Calculated properties

formula; symmetry; case; method; remark; result
amorphous In-Ga-Zn oxide (In:Ga:Zn = 3:1:2); -; "Ga atom (with a share of the trapped electrons; neighbours O at 1.85, 1.88 and 1.91 Å; nearest metal Zn at 2.72 Å; 1.71 Å from the defect) at an O vacancy (charge 0; the missing O was bonded to 1 In, 1 Ga and 2 Zn; nearest metals Ga at 1.7 Å, Zn at 1.8 Å, Zn at 1.9 Å, In at 2.6 Å and Ga at 3.3 Å)"; HSE06 on r2SCAN geometries; "such values missed their lab check; a learned potential made the glass"; "quadrupole coupling C_Q of ⁷¹Ga 11.4 MHz; field-gradient asymmetry η 0.44"
tetragonal (P42/nmc) Hf0.5Zr0.5O2 with Sr on 3.12% of the cation sites and compensating vacancies on 1.56% of the O sites; -; clamped to the polar phase's (001) plane at -2% biaxial strain, in its own lowest orientation, one quasi-random Zr16Hf15SrO63 cell; r2SCAN+rVV10; -; "effective coordination number of O 3.3; mean bond length of O 2.136 Å"
elementary step SiCl2CH3* → SiClCH3* + Cl* on the Si-terminated (011) surface of IrSi (axes b < a < c); -; -; rev-vdW-DF2; -; "Si-Cl distance in the transition state (breaking bond) 2.48 Å; magnitude of the transition state's imaginary frequency (rigid slab) 36 cm-1; net Bader charge on the adsorbate in the transition state 0.14 e; zero-point correction to the forward barrier -0.01 eV"
neutral S atom interacting with a neutral As atom in vacuum; -; lowest-lying state found, measured from the free-atom dissociation limit; scalar-relativistic LDA; not checked against measurements; "interaction energy (1.1 Å apart) 54.67 eV; interaction energy (1.2 Å apart) 33.63 eV; interaction energy (1.3 Å apart) 19.22 eV; interaction energy (1.4 Å apart) 9.583 eV; interaction energy (1.5 Å apart) 3.300 eV; interaction energy (1.6 Å apart) -0.672 eV"
a 2-atom Cu cluster on θ-TaN(0001), with a full layer of NH in the places of the next N; -; lowest form found, unreacted with the surface; r2SCAN+rVV10; "this method missed its lab check; the program warned about an electronic state; the slab's magnetism may be an artefact; an idealized termination"; "binding energy per atom against isolated adatoms (positive if bound) 0.00 eV; energy to detach one atom as an isolated adatom 0.00 eV; energy per atom relative to the bulk metal 2.15 eV; binding energy per atom against free atoms (positive if bound) 1.99 eV"
V_O–H complex near the a-SiO2/a-InGaZnO4 interface; -; distance from interface 1 into the amorphous SiO2: 0.3 Å; r2SCAN meta-GGA; "one site in one model; a nearby site is lower; a lower state of another sort isn't counted; not checked against measurements"; binding energy (positive if bound) relative to interstitial H 4.1 Å into the amorphous SiO2 (Fermi level at the CBM of amorphous InGaZnO4) 1.28 eV
bare Cu(111) slab; -; "MoO2Cl2 adsorbed on a full inhibitor layer of acetylacetone (enol) (bound by Hacac → C5H7O2* + ½ H2; 2.7 per nm²), lateral cell area: 1.48 nm²"; transition-state theory on rev-vdW-DF2//r2SCAN+rVV10; "not checked against measurements; the adsorbed precursor is ionized, so this holds only at about one per cell; with estimated vibrations"; log10 of the rate constant of molecular desorption in s⁻¹ (250 °C) 12.4
inverse spinel zinc orthostannate; P4122; Sr substituting for Sn; HSE06 hybrid DFT; a charge may not be stable; emission width at 300 K (electron capture at charge -1) 0.63 eV
antipolar Pbca-ZrO2 with 6.25% of the host cations replaced by aluminum and 1.56% of the oxygen sites left vacant to compensate; -; lattice-matched to the polar phase's (111) plane under +1% biaxial strain, own minimum-energy orientation, cation disorder from a single Zr30Al2O63 SQS; HSE06 on r2SCAN+rVV10 geometries; not checked against measurements; "highest filled level relative to the polar Pca21 film's (aligned at the anions) 0.01 eV; lowest empty level relative to the polar Pca21 film's (aligned at the anions) 0.10 eV"
amorphous SiO2 with 4.1 OH per nm²; -; "reaction [C5H9O2]* + HfCp(NMe2)3 → NMe2* + [C5H9O2]Hf(C5H5)(NMe2)2 (HfCp(NMe2)3 = (cyclopentadienyl)tris(dimethylamido)hafnium) at a full inhibitor layer of pivalic acid (bound by tBuCOOH + OH* → C5H9O2* + H2O; 2.8 per nm²), 1.45 nm² cell"; optB88-vdW//r2SCAN+rVV10; "not checked against measurements; a spectator ligand has slipped on or left its metal; one patch of a glass that a learned potential made; the slab has a lower form"; "transition-state energy (relative to the separated reactants) 1.03 eV; activation barrier (from the adsorbed state) 2.30 eV"
half-monolayer (2×1) phase of O in triply coordinated sites on Mo(110); -; "Ti atom (in C6H18N3Ti; bonded to 3 N, and to 2 O of the surface) of the adsorbed product of the step Ti(NMe2)4 → Ti(NMe2)3* + NMe2*, adsorbate coverage of 0.89 per nm²"; RPBE ΔSCF on r2SCAN+rVV10 geometries; "its lab check passed, but had no case like this; its calibration, in a metal, may not carry over; the product may have lower forms; less sure for a transition metal in a compound"; core-level Ti 2p3/2 binding energy (from the Fermi level, calibrated to one measured line) 455.26 eV
Si0.5Ge0.5(100)-(2×1), with one H on each dimer atom; -; "etch step (*Ge)2SiF2 + HF(g) + H2O(g) → (*Ge)SiF3 + *GeH + H2O(g) (HF breaking the Si-Ge back bond, with H2O as the proton's relay; once the site has reacted with 1 HF), bonded neighbors of one Si in the initial state: F (1.60 Å), F (1.60 Å), Ge (2.37 Å), Ge (2.37 Å), lateral cell area 1.22 nm²"; RPBE//r2SCAN+rVV10; "r2SCAN+rVV10 missed its lab check on barriers; a higher saddle may lie on the way; one random arrangement of the alloy; the saddle covers only a later part of the step"; "activation barrier (from the adsorbed state) 1.19 eV; transition-state energy (relative to the separated reactants) 1.08 eV"